| crystal | symmetry | functional | result |
|---|---|---|---|
| Y2ReC2 | Pnma | r2SCAN meta-GGA | plasma frequency 2.60 eV; RMS Fermi velocity 3.23 ×10⁵ m/s; ρλ 26.6 ×10⁻¹⁶ Ω m²; minimum plasma frequency 2.21 eV; maximum Drude plasma frequency 2.89 eV; ρλ product along the best axis 20.7 ×10⁻¹⁶ Ω m² |
| Ca2Ir2Zn3In | Cm | r2SCAN meta-GGA | plasma frequency 3.78 eV; RMS Fermi velocity 5.42 ×10⁵ m/s; ρλ 20.9 ×10⁻¹⁶ Ω m²; minimum plasma frequency 2.52 eV; maximum Drude plasma frequency 4.51 eV; ρλ product along the best axis 15.7 ×10⁻¹⁶ Ω m² |
| Ca3Mg2Pt3 | P63/mcm | r2SCAN meta-GGA | plasma frequency 2.97 eV; RMS Fermi velocity 4.82 ×10⁵ m/s; ρλ 28.7 ×10⁻¹⁶ Ω m²; minimum plasma frequency 2.63 eV; maximum Drude plasma frequency 3.54 eV; ρλ product along the best axis 20.2 ×10⁻¹⁶ Ω m² |
| MgZn11Al | C2/m | r2SCAN meta-GGA | plasma frequency 6.41 eV; RMS Fermi velocity 9.71 ×10⁵ m/s; ρλ 12.3 ×10⁻¹⁶ Ω m²; minimum plasma frequency 6.02 eV; maximum Drude plasma frequency 7.12 eV; ρλ product along the best axis 10.9 ×10⁻¹⁶ Ω m² |
| Pd5CuZn6 | Cmmm | r2SCAN meta-GGA | plasma frequency 6.95 eV; RMS Fermi velocity 10.8 ×10⁵ m/s; ρλ 11.5 ×10⁻¹⁶ Ω m²; minimum plasma frequency 6.04 eV; maximum Drude plasma frequency 8.46 eV; ρλ product along the best axis 8.23 ×10⁻¹⁶ Ω m² |
| LaAuCd2 | Cmcm | r2SCAN meta-GGA | plasma frequency 3.52 eV; RMS Fermi velocity 4.83 ×10⁵ m/s; ρλ 20.2 ×10⁻¹⁶ Ω m²; minimum plasma frequency 3.20 eV; maximum Drude plasma frequency 3.72 eV; ρλ product along the best axis 17.6 ×10⁻¹⁶ Ω m² |
| Hf2V3Ge | P63/mmc | r2SCAN meta-GGA | plasma frequency 1.47 eV; RMS Fermi velocity 1.74 ×10⁵ m/s; ρλ 44.8 ×10⁻¹⁶ Ω m²; minimum plasma frequency 1.35 eV; maximum Drude plasma frequency 1.68 eV; ρλ product along the best axis 36.1 ×10⁻¹⁶ Ω m² |
| RhTeS | P21/c | r2SCAN meta-GGA | plasma frequency 2.39 eV; RMS Fermi velocity 2.52 ×10⁵ m/s; ρλ 23.8 ×10⁻¹⁶ Ω m²; minimum plasma frequency 2.28 eV; maximum Drude plasma frequency 2.57 eV; ρλ product along the best axis 20.8 ×10⁻¹⁶ Ω m² |
| PdAg2S | Cmcm | r2SCAN meta-GGA | plasma frequency 2.15 eV; RMS Fermi velocity 5.45 ×10⁵ m/s; ρλ 59.9 ×10⁻¹⁶ Ω m²; minimum plasma frequency 1.17 eV; maximum Drude plasma frequency 3.12 eV; ρλ product along the best axis 29.9 ×10⁻¹⁶ Ω m² |
| Sc12HfIn3 | P4/mmm | r2SCAN meta-GGA | plasma frequency 1.70 eV; RMS Fermi velocity 1.96 ×10⁵ m/s; ρλ 36.2 ×10⁻¹⁶ Ω m²; minimum plasma frequency 1.44 eV; maximum Drude plasma frequency 1.82 eV; ρλ product along the best axis 31.0 ×10⁻¹⁶ Ω m² |
| Mg5InSn6 | Immm | r2SCAN meta-GGA | plasma frequency 7.29 eV; RMS Fermi velocity 11.2 ×10⁵ m/s; ρλ 11.1 ×10⁻¹⁶ Ω m²; minimum plasma frequency 5.86 eV; maximum Drude plasma frequency 8.69 eV; ρλ product along the best axis 8.39 ×10⁻¹⁶ Ω m² |
| CuTaNbS4 | P3m1 | r²SCAN+rVV10 | plasma frequency 2.48 eV; RMS Fermi velocity 3.59 ×10⁵ m/s; ρλ 29.7 ×10⁻¹⁶ Ω m²; minimum plasma frequency 0.42 eV; maximum Drude plasma frequency 3.02 eV; ρλ product along the best axis 20.0 ×10⁻¹⁶ Ω m² |
| LaNi4Zn | Cmmm | r2SCAN meta-GGA | plasma frequency 4.16 eV; RMS Fermi velocity 3.88 ×10⁵ m/s; ρλ 11.6 ×10⁻¹⁶ Ω m²; minimum plasma frequency 3.93 eV; maximum Drude plasma frequency 4.47 eV; ρλ product along the best axis 10.1 ×10⁻¹⁶ Ω m² |
| Ca2MnZn3Ge4 | P-4m2 | r2SCAN meta-GGA | plasma frequency 4.18 eV; RMS Fermi velocity 9.01 ×10⁵ m/s; ρλ 29.5 ×10⁻¹⁶ Ω m²; minimum plasma frequency 0.53 eV; maximum Drude plasma frequency 5.10 eV; ρλ product along the best axis 19.8 ×10⁻¹⁶ Ω m² |
| La3Ti4O12 | Amm2 | r²SCAN+U | plasma frequency 1.73 eV; RMS Fermi velocity 2.89 ×10⁵ m/s; ρλ 48.1 ×10⁻¹⁶ Ω m²; minimum plasma frequency 1.63 eV; maximum Drude plasma frequency 1.87 eV; ρλ product along the best axis 43.4 ×10⁻¹⁶ Ω m² |
| SrPdAg4 | F-43m | r2SCAN meta-GGA | plasma frequency 4.85 eV; RMS Fermi velocity 8.50 ×10⁵ m/s; ρλ 17.9 ×10⁻¹⁶ Ω m² |
| plutonium beryllide | Fm-3c | r2SCAN meta-GGA | plasma frequency 2.51 eV; RMS Fermi velocity 3.35 ×10⁵ m/s; ρλ 29.3 ×10⁻¹⁶ Ω m² |
| Pd5CuAl4 | P4/mmm | r2SCAN meta-GGA | plasma frequency 6.87 eV; RMS Fermi velocity 8.93 ×10⁵ m/s; ρλ 9.76 ×10⁻¹⁶ Ω m²; minimum plasma frequency 5.93 eV; maximum Drude plasma frequency 7.30 eV; ρλ product along the best axis 8.68 ×10⁻¹⁶ Ω m² |
| Ba2Pd8P | Amm2 | r2SCAN meta-GGA | plasma frequency 2.89 eV; RMS Fermi velocity 3.84 ×10⁵ m/s; ρλ 23.7 ×10⁻¹⁶ Ω m²; minimum plasma frequency 1.66 eV; maximum Drude plasma frequency 3.55 eV; ρλ product along the best axis 15.9 ×10⁻¹⁶ Ω m² |
| Mo2Pt9Zn | P4/mmm | r2SCAN meta-GGA | plasma frequency 3.23 eV; RMS Fermi velocity 2.83 ×10⁵ m/s; ρλ 15.8 ×10⁻¹⁶ Ω m²; minimum plasma frequency 2.43 eV; maximum Drude plasma frequency 3.56 eV; ρλ product along the best axis 13.3 ×10⁻¹⁶ Ω m² |
| Mn2Hg5 | P4/mbm | r2SCAN meta-GGA | plasma frequency 4.29 eV; RMS Fermi velocity 6.36 ×10⁵ m/s; ρλ 18.3 ×10⁻¹⁶ Ω m²; minimum plasma frequency 3.44 eV; maximum Drude plasma frequency 5.61 eV; ρλ product along the best axis 11.5 ×10⁻¹⁶ Ω m² |
| SrCu12 | I4/mmm | r2SCAN meta-GGA | plasma frequency 5.24 eV; RMS Fermi velocity 6.96 ×10⁵ m/s; ρλ 13.5 ×10⁻¹⁶ Ω m²; minimum plasma frequency 4.56 eV; maximum Drude plasma frequency 5.55 eV; ρλ product along the best axis 12.4 ×10⁻¹⁶ Ω m² |
| RuAu2Zn5 | I4/mmm | r2SCAN meta-GGA | plasma frequency 5.02 eV; RMS Fermi velocity 6.80 ×10⁵ m/s; ρλ 14.7 ×10⁻¹⁶ Ω m²; minimum plasma frequency 3.52 eV; maximum Drude plasma frequency 5.63 eV; ρλ product along the best axis 11.7 ×10⁻¹⁶ Ω m² |
| Pd2CuSn | Pmma | r2SCAN meta-GGA | plasma frequency 4.87 eV; RMS Fermi velocity 4.74 ×10⁵ m/s; ρλ 11.1 ×10⁻¹⁶ Ω m²; minimum plasma frequency 4.51 eV; maximum Drude plasma frequency 5.05 eV; ρλ product along the best axis 10.8 ×10⁻¹⁶ Ω m² |
| Zr2TiNi3PdAs4 | Pm | r2SCAN meta-GGA | plasma frequency 0.94 eV; RMS Fermi velocity 1.96 ×10⁵ m/s; ρλ 117 ×10⁻¹⁶ Ω m²; minimum plasma frequency 0.63 eV; maximum Drude plasma frequency 1.12 eV; ρλ product along the best axis 78.8 ×10⁻¹⁶ Ω m² |
| Fe6Ga | R-3m | r2SCAN meta-GGA | plasma frequency 5.29 eV; RMS Fermi velocity 5.34 ×10⁵ m/s; ρλ 12.0 ×10⁻¹⁶ Ω m²; minimum plasma frequency 4.88 eV; maximum Drude plasma frequency 5.48 eV; ρλ product along the best axis 11.8 ×10⁻¹⁶ Ω m² |
| NbMnB4 | P6/mmm | r2SCAN meta-GGA | plasma frequency 5.72 eV; RMS Fermi velocity 6.23 ×10⁵ m/s; ρλ 9.75 ×10⁻¹⁶ Ω m²; minimum plasma frequency 5.47 eV; maximum Drude plasma frequency 5.84 eV; ρλ product along the best axis 9.32 ×10⁻¹⁶ Ω m² |
| Eu5O4(SeO3)2I3 | C2/m | r2SCAN meta-GGA | plasma frequency 0.49 eV; RMS Fermi velocity 0.52 ×10⁵ m/s; ρλ 148 ×10⁻¹⁶ Ω m²; minimum plasma frequency 0.16 eV; maximum Drude plasma frequency 0.77 eV; ρλ product along the best axis 75.2 ×10⁻¹⁶ Ω m² |
| Mg5ZrAu6 | Immm | r2SCAN meta-GGA | plasma frequency 5.14 eV; RMS Fermi velocity 7.05 ×10⁵ m/s; ρλ 14.0 ×10⁻¹⁶ Ω m²; minimum plasma frequency 4.17 eV; maximum Drude plasma frequency 5.92 eV; ρλ product along the best axis 11.2 ×10⁻¹⁶ Ω m² |
| Ta6CrAl | Pm-3 | r2SCAN meta-GGA | plasma frequency 3.40 eV; RMS Fermi velocity 3.31 ×10⁵ m/s; ρλ 15.5 ×10⁻¹⁶ Ω m²; degree of transport spin polarisation -1 % |
| Cu2Zn | Cmcm | r2SCAN meta-GGA | plasma frequency 8.76 eV; RMS Fermi velocity 11.9 ×10⁵ m/s; ρλ 7.80 ×10⁻¹⁶ Ω m²; minimum plasma frequency 8.14 eV; maximum Drude plasma frequency 9.77 eV; ρλ product along the best axis 6.23 ×10⁻¹⁶ Ω m² |
| LaCo2SbN | Cmcm | r2SCAN meta-GGA | plasma frequency 2.45 eV; RMS Fermi velocity 2.62 ×10⁵ m/s; ρλ 24.4 ×10⁻¹⁶ Ω m²; minimum plasma frequency 2.07 eV; maximum Drude plasma frequency 2.84 eV; ρλ product along the best axis 20.2 ×10⁻¹⁶ Ω m² |